Calculated properties

## CaFeCuC (space group P4/nmm)
r2SCAN + spin-orbit coupling results
magnetocrystalline anisotropy energy per unit volume: -0.16 MJ/m³
magnetic anisotropy energy (MAE): -0.060 meV per magnetic atom

## NbFeNi (space group Imma)
r2SCAN + spin-orbit coupling results
magnetocrystalline anisotropy energy per unit volume: 0.58 MJ/m³
magnetic anisotropy energy (MAE): 0.14 meV per magnetic atom

## NaGdRe₄O₁₆·4H₂O (space group P4̄n2)
r2SCAN + spin-orbit coupling results
magnetocrystalline anisotropy energy per unit volume: -0.0014 MJ/m³
magnetic anisotropy energy (MAE): -0.0040 meV per magnetic atom

## TiNiSb (space group F-43m)
r2SCAN + spin-orbit coupling results
magnetocrystalline anisotropy energy per unit volume: -0.12 MJ/m³
magnetic anisotropy energy (MAE): -0.038 meV per magnetic atom

## Y3MgCo2 (space group P4/mmm)
r2SCAN + spin-orbit coupling results
magnetocrystalline anisotropy energy per unit volume: -0.16 MJ/m³
magnetic anisotropy energy (MAE): -0.067 meV per magnetic atom

## MnCoZn₂ (space group I4/mmm)
r2SCAN + spin-orbit coupling results
magnetocrystalline anisotropy energy per unit volume: -0.32 MJ/m³
magnetic anisotropy energy (MAE): -0.052 meV per magnetic atom

## CrMn (space group Imma)
r2SCAN + spin-orbit coupling results
magnetocrystalline anisotropy energy per unit volume: 0.23 MJ/m³
magnetic anisotropy energy (MAE): 0.021 meV per magnetic atom

## MnCo₅Ga₄ (space group P4/mmm)
r2SCAN + spin-orbit coupling results
magnetocrystalline anisotropy energy per unit volume: -0.14 MJ/m³
magnetic anisotropy energy (MAE): -0.017 meV per magnetic atom

## CrWMoO6 (space group P-31c)
r2SCAN + spin-orbit coupling results
magnetocrystalline anisotropy energy per unit volume: -0.59 MJ/m³
magnetic anisotropy energy (MAE): -0.19 meV per magnetic atom

## ZrVFe (space group Amm2)
r2SCAN + spin-orbit coupling results
magnetocrystalline anisotropy energy per unit volume: 0.65 MJ/m³
magnetic anisotropy energy (MAE): 0.13 meV per magnetic atom

## L10 CoPd
r2SCAN + spin-orbit coupling results
magnetocrystalline anisotropy energy per unit volume: 1.18 MJ/m³
magnetic anisotropy energy (MAE): 0.19 meV per magnetic atom
μ₀H_K: 2.8 T
hardness parameter κ: 1.14
theoretical maximum energy product: 228 kJ/m³

## Fe3N (space group C2221)
r2SCAN + spin-orbit coupling results
magnetocrystalline anisotropy energy per unit volume: 1.41 MJ/m³
magnetic anisotropy energy (MAE): 0.12 meV per magnetic atom

## LaCo4Ga8 (space group I4/mmm)
r2SCAN + spin-orbit coupling results
magnetocrystalline anisotropy energy per unit volume: -0.036 MJ/m³
magnetic anisotropy energy (MAE): -0.011 meV per magnetic atom

## Cr₆MnFe (space group P4/mmm)
r2SCAN + spin-orbit coupling results
magnetocrystalline anisotropy energy per unit volume: -0.092 MJ/m³
magnetic anisotropy energy (MAE): -0.0073 meV per magnetic atom

## FeNi₃Pd (space group P1̄)
r2SCAN + spin-orbit coupling results
magnetocrystalline anisotropy energy per unit volume: 0.45 MJ/m³
magnetic anisotropy energy (MAE): 0.041 meV per magnetic atom
μ₀H_K: 1.0 T
hardness parameter κ: 0.68
theoretical maximum energy product: 239 kJ/m³

## Nb₆Cr₅Mn (space group Immm)
r2SCAN + spin-orbit coupling results
magnetocrystalline anisotropy energy per unit volume: 0.0090 MJ/m³
magnetic anisotropy energy (MAE): 0.0017 meV per magnetic atom